formula; case; method; remark; thermochemical threshold at 0 K [eV]
electron-attachment-induced cleavage of vapor-phase WHCl into neutral WCl and the atomic hydrogen anion; -; PBE0-D3(BJ)//ωB97X-D3(BJ); not checked against measurements; 2.31
gas-phase electron-impact dissociative ionization e + Mo(OH)3 → Mo(OH)2⁺ + OH + 2e; -; PBE0-D3(BJ)//ωB97X-D3(BJ); not checked against measurements; 11.43
gas-phase dissociative ionization e⁻ + TaCl5(thf) → TaCl4(thf)⁺ + Cl + 2 e⁻; thf: tetrahydrofuran; PBE0-D3(BJ)//ωB97X-D3(BJ); not checked against measurements; 10.09
gas-phase dissociative ionization e⁻ + AsHEt → AsH⁺ + C2H5 + 2 e⁻; -; CCSD(T)//ωB97X-D3(BJ); not checked against measurements; 11.88
gas-phase ion-pair formation e⁻ + IrCp(N2) → Ir(N2)⁺ + Cp⁻ + e⁻; -; ωB97M-V//ωB97X-D3(BJ); "not checked against measurements; far from the other functionals"; 9.71
dissociative (e,2e) reaction of gas-phase AsClBr2 leading to neutral AsBr2 and the Cl⁺ ion; -; CCSD(T)//ωB97X-D3(BJ); not checked against measurements; 15.95
gas-phase dissociative ionization e⁻ + Hf(OEt) → Hf⁺ + OEt + 2 e⁻; -; B2GP-PLYP-D3(BJ)//ωB97X-D3(BJ); "not checked against measurements; an atom's spin-orbit lowering may be too small; a structure keeps a stray imaginary mode"; 11.80
e + RuFCl → F + RuCl+ + 2e (dissociative ionization, gas phase); -; PBE0-D3(BJ)//ωB97X-D3(BJ); not checked against measurements; 12.96
ion-pair production in the gas phase (e + InCl3(CO) → InCl2(CO)⁺ + Cl⁻ + e); -; PBE0-D3(BJ)//ωB97X-D3(BJ); not checked against measurements; 7.86
gas-phase dissociative ionization e⁻ + SiMe2F(NHSiMe3) → SiMe2(NHSiMe3)⁺ + F + 2 e⁻; -; r2SCAN-D4//ωB97X-D3(BJ); not checked against measurements; 12.30
gas-phase dissociative ionization e⁻ + Mo(EtCp)2H → Mo(EtCp)H + EtCp⁺ + 2 e⁻; -; r2SCAN-D4//ωB97X-D3(BJ); "not checked against measurements; a ground state's spin is unsure"; 12.56
gas-phase dissociative ionization e⁻ + CF2=CFCH=CH2 → CH2CCFCF2⁺ + H + 2 e⁻; parent molecule: 1,1,2-trifluoro-1,3-butadiene; r2SCAN-D4//ωB97X-D3(BJ); -; 11.74
reaction In(PH3)(g) + e⁻ → In⁻(g) + PH3⁺(g) + e⁻; -; PBE0-D3(BJ)//ωB97X-D3(BJ); "not checked against measurements; an atom's spin-orbit lowering may be too small"; 9.51
electron-attachment-induced cleavage of vapor-phase SnH2(OH)2 into neutral SnH(OH)2 and the atomic hydrogen anion; -; ωB97M-V//ωB97X-D3(BJ); not checked against measurements; 2.32
electron-attachment-induced cleavage of vapor-phase CrOF into neutral CrO and the atomic fluorine anion; -; ωB97M-V//ωB97X-D3(BJ); not checked against measurements; 2.26
gas-phase ion-pair formation e⁻ + OsMe2 → OsMe⁺ + CH3⁻ + e⁻; -; B2GP-PLYP-D3(BJ)//ωB97X-D3(BJ); not checked against measurements; 10.58
the gas-phase dissociative electron attachment e⁻ + GeF3 → GeF2 + F⁻; -; B2GP-PLYP-D3(BJ)//ωB97X-D3(BJ); not checked against measurements; -0.50
gas-phase dissociative ionization e⁻ + Ru(EtCp)Me → Ru(EtCp)⁺ + CH3 + 2 e⁻; -; PBE0-D3(BJ)//ωB97X-D3(BJ); not checked against measurements; 8.44
the gas-phase dissociative electron attachment e⁻ + InCl2(NC4H8) → InCl2 + NC4H8⁻; ligand: pyrrolidino; PBE0-D3(BJ)//ωB97X-D3(BJ); not checked against measurements; 1.73
gas-phase dissociative ionization e⁻ + Hdmap → dmap + H⁺ + 2 e⁻; parent molecule: 1-dimethylamino-2-propanol, dmap: 1-dimethylamino-2-propoxyl radical; B2GP-PLYP-D3(BJ)//ωB97X-D3(BJ); this method's mean absolute error is over its lab check's limit; 18.04
the gas-phase dissociative ionization e⁻ + (CF3CO)2O → CF3C(O)OC(O)CF2⁺ (rearranged) + F + 2 e⁻; parent molecule: trifluoroacetic anhydride; r2SCAN-D4//ωB97X-D3(BJ); -; 12.88
the gas-phase dissociative electron attachment e⁻ + NEt3 → CH3CHN(CH2CH3)2 + H⁻; parent molecule: triethylamine; ωB97M-V//ωB97X-D3(BJ); not checked against measurements; 3.02
gas-phase ion-pair formation e⁻ + BMe2(NH2) → BMe2⁺ + NH2⁻ + e⁻; -; CCSD(T)//ωB97X-D3(BJ); not checked against measurements; 11.15
gas-phase dissociative electron attachment e⁻ + c-C2H4O → C2H3O⁻ (SMILES [CH]1CO1) + H; parent molecule: ethylene oxide; ωB97M-V//ωB97X-D3(BJ); not checked against measurements; 3.92
electron-attachment-induced fragmentation of vapor-phase BCl2I into BClI⁻ and neutral Cl; -; r2SCAN-D4//ωB97X-D3(BJ); not checked against measurements; 3.42
the gas-phase dissociative electron attachment e⁻ + SiFI2 → SiI2⁻ + F; -; PBE0-D3(BJ)//ωB97X-D3(BJ); not checked against measurements; 2.82
the gas-phase dissociative electron attachment e⁻ + AlH(NMe3) → AlH⁻ + NMe3; -; B2GP-PLYP-D3(BJ)//ωB97X-D3(BJ); not checked against measurements; 0.61
gas-phase dissociative electron attachment e⁻ + SiEtF3 → SiEtF2⁻ + F; -; B2GP-PLYP-D3(BJ)//ωB97X-D3(BJ); not checked against measurements; 5.45
the gas-phase dissociative ionization e⁻ + P(NMe2)3 → P(NMe2)2 + NMe2⁺ + 2 e⁻; -; ωB97M-V//ωB97X-D3(BJ); "not checked against measurements; a ground state's spin is unsure; the ion is taken intact, though it has a lower isomer"; 11.79
gas-phase dissociative electron attachment e⁻ + Cu(acac)(SMe2) → Cu(SMe2)⁻ (as loosely held pieces) + acac; acac: acetylacetonato; r2SCAN-D4//ωB97X-D3(BJ); "not checked against measurements; a ground state's spin is unsure"; 3.51
gas-phase dissociative ionization e⁻ + Te(SMe)2 → Te(SMe) + SMe⁺ + 2 e⁻; -; ωB97M-V//ωB97X-D3(BJ); not checked against measurements; 11.29
gas-phase dissociative ionization e⁻ + BMe2(SiCl3) → BMe2 + SiCl3⁺ + 2 e⁻; -; B2GP-PLYP-D3(BJ)//ωB97X-D3(BJ); not checked against measurements; 11.61